DFT results

Task: estimate the ωB97M-V//ωB97X-D3(BJ) result for gaseous MoF4(SH) (name: tetrafluoro(sulfanyl)molybdenum) (remark: not checked against measurements).
Answer: AIE 9.81 eV

Q: What does B2GP-PLYP-D3(BJ)//ωB97X-D3(BJ) give for gaseous TiCl2Br (name: bromodichlorotitanium) (remark: not checked against measurements)?
A: The AIE is 8.60 eV, the EA (vertical) is 1.65 eV, the AEA is 2.07 eV and the anion VDE is 2.52 eV.

Task: estimate the r2SCAN-D4//ωB97X-D3(BJ) result for gaseous NiFCl (name: chlorofluoronickel) (remark: not checked against measurements; a ground state's spin is unsure).
Answer: AIE 11.24 eV

Q: What does ωB97M-V//ωB97X-D3(BJ) give for gaseous SbCl2(PH3) (name: dichloro(phosphine)antimony) (remark: not checked against measurements)?
A: The AIE is 6.85 eV.